Computed values

Formula  Method  Remark  Density [g/cm³]  Young's modulus [GPa]  Mean coordination of the cations  Mean bond length [Å]  Formation energy [eV/atom]
a-Si0.4Y0.36Al0.24O1.7  r²SCAN+rVV10  a learned potential made the glass  3.685  99.9  5.03  1.992  -3.37
a-BAlSiOxNy (B:Al:Si = 43:29:28, O:N = 60:40)  r²SCAN+rVV10  a learned potential made the glass  2.476  110  3.57  1.633  -2.05